Calculated properties

compound; symmetry; system; method; remark; result
Cu2Sc; I4/mmm; -; DFT-r2SCAN; -; "average phonon frequency of the Sc atoms 223 cm⁻¹; average phonon frequency of the Cu atoms 132 cm⁻¹"
Zr2HfSe6; P-3m1; -; r²SCAN+rVV10 and r²SCAN; -; "wavenumber ν̃ of the most intense IR line 117 cm⁻¹; IR intensity of the most intense mode 3051 km/mol; total IR intensity 4677 km/mol; maximum polar-mode LO frequency ωLO 266 cm⁻¹"
PtCuAg2O4; P2/m; -; DFT-r2SCAN; without LO-TO splitting; highest optical phonon frequency at Γ 673 cm⁻¹
AlFeCoO4; P4122; at 600 kelvin; r²SCAN+U; -; "κL,a 8.1 W/mK; κ_lat (b axis) 8.1 W/mK; κL along c 9.0 W/mK"